When a neutral O vacancy (next to 3 Ga and 1 In) in In2Ga2SnO8 (C2/m) (39-atom cell) is calculated with LDA, the calculated widest band gap in the vicinity of the Fermi level is 0.960 eV and the calculated E_gap (HOMO-LUMO) is 0.960 eV.
We ran TM on the point defect Va_{Li}^{0} in monoclinic Cs2Li2Se4Th (C2/m) (27-atom cell) and found that its M_tot per cell is 0.988 μ_B and its maximum atom-resolved spin moment is 0.136 μ_B.
We ran LDA on the (100) surface of tetragonal As3Pd4Sr2 (I-4m2) (6.4 Å film) (remark: doubtful: it includes the strain energy of another functional's geometry) and found that its surface formation energy is 1.3 J/m2.
We ran PBEsol on the (10-10) surface of hexagonal FeNi2 (P-62m) (5.9 Å film) and found that its mean distance to the closest neighbouring atom is 2.358 angstrom, its film thickness measured between the outermost atomic centers is 4.012 angstrom and its smallest interatomic separation is 2.333 angstrom.
When the point defect As_{N} (next to 3 Be and 1 P) in orthorhombic Be2N3P (Cmc21) (1 in 18) is calculated with PET-OMat-S (machine-learned potential) (remark: doubtful: the cell isn't fully relaxed), the substitutional energy is 6.3 eV.
We ran vdW-DF2 on P substituting for N in Sc3AlN2 (P63/mmc) (1 in 16) (remark: doubtful: it includes the strain energy of another functional's geometry) and found that its substitutional energy is 2.9 eV.
We ran revTPSS on theta-aluminum(III) oxide (C2/m) and found that its calculated lowest direct band-gap energy E_dir is 5.054 eV. In experiments on Al2O3 (sapphire, R-3c), the band gap is 9.0 eV (300 K).
When the point defect Va_{N}^{0} in trigonal NTi6 (P-31m) (28-atom cell, N-rich) is calculated with LDA (remark: doubtful: it includes the strain energy of another functional's geometry), the defect formation energy is 5.0 eV.
We ran PBEsol on the point defect Mn_{Ti} in L12 Rh3Ti (1 in 8) and found that its mean density of states in a window of roughly ±0.4 eV centred on E_F is 0.887 states/eV per atom, its spin polarization near the Fermi level is 6.29 %, its M_tot per cell is 1.424 μ_B and its maximum atom-resolved spin moment is 2.593 μ_B.
We ran HSE06 on the (110) surface of Sr2SnO4 (Cmce) (13.0 Å film) and found that its surface formation energy is 1.2 J/m2.
We ran PBEsol on the (10-10) surface of trigonal V2W7 (P-3m1) (15.2 Å film) and found that its surface formation energy is 3.7 J/m2.
When rhombohedral ordered YP0.8Sb0.2 (R-3m) is calculated with PET-OMat-S (machine-learned potential), the lowest zone-center optical phonon frequency (negative if imaginary) is 67.30 cm^-1.
When a film, in (110) orientation, of ordered Ta2W0.5Mo0.5 (about 9 Å thick, with Cr for the outermost W) is calculated with PBEsol, the magnetic moment is 0.0 Bohr magnetons per atom.
We ran r2SCAN on the (110) surface of cubic InPtZr (F-43m) (4.5 Å film) and found that its mean distance to the closest neighbouring atom is 2.660 angstrom, its film thickness measured between the outermost atomic centers is 2.885 angstrom and its smallest interatomic separation is 2.544 angstrom.
We ran GW (G0W0 from r²SCAN) on triclinic BiO12Sb7 (P1) and found that its calculated electronic band gap is 3.2 eV.
When the point defect Pb_{La} in orthorhombic lanthanum copper oxide (La2CuO4) (Cmce) (1 in 8) is calculated with HSE06, the mean density of states in a window of roughly ±0.4 eV centred on E_F is 0.111 states/eV per atom.
We ran PBEsol on monoclinic AgBi2FO3 (P21/m) and found that its calculated widest band gap in the vicinity of the Fermi level is 1.411 eV and its calculated E_gap (HOMO-LUMO) is 1.411 eV.
When the (11-20) surface of rhombohedral ordered PbSe0.5Te0.5 (R3m) (8.7 Å film) is calculated with PBEsol, the IP is 4.7 eV.
We ran r²SCAN+D4 on I substituting for S in AlPSSe3 (P1) (1 in 8) (remark: doubtful) and found that its calculated widest band gap in the vicinity of the Fermi level is 0.885 eV.
We ran LDA on the (001) surface of Rb2TlBr3 (Immm) (21.5 Å film) (remark: doubtful: it includes the strain energy of another functional's geometry) and found that its surface formation energy is 0.2 J/m2.
When RhBi2 (P21/c) is calculated with r²SCAN+SOC (remark: doubtful: it includes the strain energy of another functional's geometry), the formation energy from the elements is -0.2 eV/atom.
We ran PBEsol on the (001) surface of Fe5Co6Si (Immm) (11.8 Å film) and found that its surface formation energy is 2.7 J/m2.
We ran MS1 on Cd substituting for Cu in CuCrO2 (Cmcm) (1 in 8) (remark: doubtful: the moment doesn't fit the electron count, so bands are partly filled on this k-mesh) and found that its M_tot per cell is 0.875 μ_B and its maximum atom-resolved spin moment is 2.777 μ_B.
We ran PET-MAD-S 1.6 (machine-learned potential) on the point defect Al_{Zn} in tetragonal ordered Mg0.5Zn0.5Sc (P4mm) (1 in 8) and found that its substitutional energy is 0.1 eV.